DFT results

DFT-LDA gives Ti$_6$CuNi (P4/mmm, tetragonal) a density of states within about 0.4 eV of the Fermi level of 1.149 states/eV per atom.

HSE03+SOC gives a neutral H interstitial in NaSrTa2O6 (Cmmm) (30-atom cell) a density of states within about 0.4 eV of the Fermi level of 0.141 states/eV per atom.

DFT (PBEsol) gives Zr substituting for Sc (next to 2 As and 3 S) in Sc8As4S3 (C2/m) (1 in 16) a density of states within about 0.4 eV of the Fermi level of 0.408 states/eV per atom.

r2SCAN+SOC gives the Mo$_{Rh}$ defect in TiRh$_3$ (Pm$\bar{3}$m, cubic) (site fraction 1/24) a density of states within about 0.4 eV of the Fermi level of 0.784 states/eV per atom.

r2SCAN meta-GGA predicts that HfSnPt$_2$Se$_8$ (C2/m, monoclinic) has a density of states within about 0.4 eV of the Fermi level of 0.184 states/eV per atom.

r2SCAN+D3(BJ) gives Ta$_3$VPt$_4$ (Fmm2, orthorhombic) a density of states within about 0.4 eV of the Fermi level of 0.571 states/eV per atom, a spin polarisation near the Fermi level of -20.00 %, a largest spin moment on one atom of 1.477 μB and an energy of mixing from VPt and TaPt in the Pmma structure of -28.09 meV/atom.

rVV10 predicts that the Rh$_{Sb}$ defect (site 1 of 3) in hexagonal Sb$_2$Te (P$\bar{3}$m1, trigonal) (site fraction 1/24) has a density of states within about 0.4 eV of the Fermi level of 0.324 states/eV per atom.

DFT (PBEsol) gives the Vac$_{Al}^{0}$ defect (site 3 of 3) in Fe$_3$Al$_5$ (P4/mmm, tetragonal) (32-atom simulation cell) a density of states within about 0.4 eV of the Fermi level of 0.776 states/eV per atom, a spin polarisation near the Fermi level of -17.04 %, a net spin moment of the cell of 3.041 μB and a largest spin moment on one atom of 1.196 μB.

r2SCAN meta-GGA gives the Ga$_{In}$ defect (4-fold site) in ScIn$_2$S$_4$ (Imma, orthorhombic) (site fraction 1/8) a density of states within about 0.4 eV of the Fermi level of 0.349 states/eV per atom.

DFT-LDA gives Zr2TiNi (P4/mmm) a density of states within about 0.4 eV of the Fermi level of 1.103 states/eV per atom.

DFT (PBEsol) gives DyAgCu3Au (Cm) a density of states within about 0.4 eV of the Fermi level of 1.180 states/eV per atom, a spin polarisation near the Fermi level of -61.07 %, a largest spin moment on one atom of 4.726 μB and an energy of mixing from DyAgCu4 and DyAgAu4 in the F-43m structure of -33.69 meV/atom.

r2SCAN+SOC gives the Vac$_{I}^{0}$ defect in Cs$_2$NbCl$_4$I$_2$ (I4/mmm, tetragonal) (36-atom simulation cell) a density of states within about 0.4 eV of the Fermi level of 0.788 states/eV per atom.

r2SCAN meta-GGA predicts that the Va$_{Mo}^{0}$ defect in VWMoRu (F$\bar{4}$3m, cubic) (32-atom simulation cell) has a density of states within about 0.4 eV of the Fermi level of 0.973 states/eV per atom.

rev-vdW-DF2 gives TiNiCuZn (F$\bar{4}$3m, cubic) a density of states within about 0.4 eV of the Fermi level of 0.719 states/eV per atom.

DFT (PBEsol) gives the Ta$_{Mn}^{0}$ defect in TaMnIr$_2$ (P4/mmm, tetragonal) (32-atom simulation cell) a density of states within about 0.4 eV of the Fermi level of 0.720 states/eV per atom, a spin polarisation near the Fermi level of -21.36 %, a net spin moment of the cell of 11.15 μB and a largest spin moment on one atom of 2.076 μB.

r2SCAN meta-GGA gives the P$_{O}$ defect (site 1 of 11) in Magnéli phase Ti$_6$O$_{11}$ (site fraction 1/22) a density of states within about 0.4 eV of the Fermi level of 0.387 states/eV per atom, a spin polarisation near the Fermi level of 39.57 %, a net spin moment of the cell of 2.933 μB and a largest spin moment on one atom of 0.472 μB.

DFT (PBEsol) predicts that the Vac$_{As}^{0}$ defect (site 2 of 3) in Ga$_4$AlN$_2$As$_3$ (R3m, rhombohedral) (30-atom simulation cell) (remark: doubtful: it relaxed to a cell whose proportions differ from the given one's by over 8%) has a density of states within about 0.4 eV of the Fermi level of 0.190 states/eV per atom.

r2SCAN meta-GGA gives Ba3SrAu4Sn2 (C2) a density of states within about 0.4 eV of the Fermi level of 0.344 states/eV per atom and an energy of mixing from Ba2Au2Sn and Sr2Au2Sn in the Immm structure of 6.254 meV/atom.

HSE06 hybrid DFT predicts that the Mn$_{Hf}$ defect in ordered Hf$_{0.5}$Ti$_{1.5}$C (P$\bar{3}$m1, trigonal) (Mn doping level: 25%) has a density of states within about 0.4 eV of the Fermi level of 0.450 states/eV per atom, a spin polarisation near the Fermi level of -10.78 %, a net spin moment of the cell of 3.856 μB and a largest spin moment on one atom of 3.852 μB.

optB88-vdW gives the H$_{i}^{0}$ defect in ScRhIn$_5$ (P4/mmm, tetragonal) (28-atom simulation cell) a density of states within about 0.4 eV of the Fermi level of 0.364 states/eV per atom.

r2SCAN meta-GGA gives Cd substituting for Ag (site 1 of 3) in Ag2Cu (P-3m1) (1 in 24) a density of states within about 0.4 eV of the Fermi level of 0.266 states/eV per atom.

DFT (PBEsol) gives a neutral Al interstitial in InAlS2 (I4/mcm) (32-atom cell) a density of states within about 0.4 eV of the Fermi level of 0.140 states/eV per atom.

r2SCAN+SOC predicts that the Vac$_{Ti}^{0}$ defect in TiNb$_3$C$_2$N$_2$ (R3m, rhombohedral) (32-atom simulation cell) has a density of states within about 0.4 eV of the Fermi level of 0.316 states/eV per atom.

HSE06 hybrid DFT predicts that the Ca$_{Mg}$ defect in Ba$_2$SrMg (P4/mmm, tetragonal) (site fraction 1/8) has a density of states within about 0.4 eV of the Fermi level of 1.060 states/eV per atom.